Calculations on the H-H pair (interstitial H) in Mo (Im-3m) (108-site supercell, 3.14 Å apart, sharing no host neighbours, each H beside 4 Mo) with RPBE on rescaled r2SCAN geometries (remark: not checked against measurements) yield a binding energy (positive if they attract) of 0.023 eV.
With PBEsol on rescaled r2SCAN geometries, we obtain for the B-C pair (interstitial B and interstitial C) in Ru (P63/mmc) (96-site supercell, 3.51 Å apart, sharing 1 host neighbour, B beside 6 Ru, C beside 6 Ru) (remark: not checked against measurements; may not be converged with the cell's size) a binding energy (positive if they attract) of -0.080 eV.
Calculations on the Mn-Cl pair (Mn on Cu's site and Cl on Cu's site) in Cu (Fm-3m) (108-site supercell, 4.44 Å apart, on lattice sites 4.37 Å apart, sharing 2 host neighbours) with RPBE on rescaled r2SCAN geometries (remark: the same calculation in r2SCAN missed its lab check on indium's pairs in Cu and Ag) yield a binding energy (positive if they attract) of 0.029 eV.